First-principles data

Crystal	Case	Functional	Remark	Standard Gibbs energy change (ΔG°, 25 °C) [kJ mol⁻¹]
aqueous conversion of [WOCl2(OH)(H2O)2] (distorted octahedral, doublet) to [WOCl2(OH)(H2O)] (square pyramidal, doublet)	atom balance closed with H2O(liq)	ωB97M-V/SMD//B3LYP-D4 with no outer waters	not checked against measurements	20.4
the aqueous conversion of [La(C2H4NO2)(H2O)8]²⁺ (tricapped trigonal prismatic, singlet, ligand bound by 1 carboxyl O) to [La(C2H4NO2)(H2O)7]²⁺ (dodecahedral, singlet, ligand bound by 1 carboxyl O)	balanced by liquid water; ligand, in any protonation state: glycinate	ωB97M-V/SMD//B3LYP-D4 with no outer waters	not checked against measurements	-7.5
aqueous conversion of [Pb(C3H4N2)(OH)(H2O)2]⁺ (seesaw, singlet, ligand bound by 1 ring N, protonated at ring N) to [Pb(C3H3N2)(H2O)3]⁺ (seesaw, singlet, ligand bound by 1 ring N)	balanced by liquid water; ligand, in any protonation state: imidazole	LC-ωPBE-D3(BJ)/SMD//B3LYP-D4 with no outer waters	not checked against measurements	23.7
aqueous conversion of [SnCl(H2O)3]⁺ (seesaw, singlet) to [SnCl(H2O)2]⁺ (trigonal pyramidal, singlet)	atom balance closed with H2O(liq)	ωB97M-V/SMD//B3LYP-D4 with no outer waters	not checked against measurements	5.5